- tin ditelluride, 2D sheet, 180°-twisted bilayer, Te-on-Sn stacking: PBE+D3(BJ) work function Φ 4.91 eV
- HfSTe, sheet, two layers, turned 180°, Te over Te: GGA-PBEsol (remark: doubtful) work function Φ 4.93 eV
- Bi2GeTe4, 2D sheet, bilayer, 0° twist, Te over deeper-lying Te: DFT-LDA (remark: doubtful) work function Φ 4.42 eV
- titanium disulphide, 2D sheet: DFT-LDA work function Φ 5.98 eV
- Bi2GeSeTe3, 2D sheet, bilayer, parallel stacking, Te over Bi: GGA-PBEsol (remark: doubtful) work function Φ 4.21 eV
- C, sheet: rev-vdW-DF2 (remark: doubtful) work function Φ 4.40 eV
- GeSb2S4, sheet, two layers, turned 180°, S over a deeper S: DFT-LDA (remark: doubtful) work function Φ 4.99 eV
- AuInSe2 (gold indium selenide), 2D sheet: HSE (remark: doubtful) work function Φ 4.21 eV
- CdSeSiTe2, 2D sheet, 180°-twisted bilayer, Te-on-Si stacking: DFT-LDA (remark: doubtful) work function Φ 4.85 eV
- SSeV, 2D sheet: DFT-LDA (remark: doubtful) work function Φ 5.68 eV
- AsBrV, 2D sheet, 180°-twisted bilayer, As-on-V stacking: PBE+D3(BJ) (remark: doubtful) work function Φ 4.08 eV
- niobium(IV) selenide, 2D sheet: DFT-LDA work function Φ 5.78 eV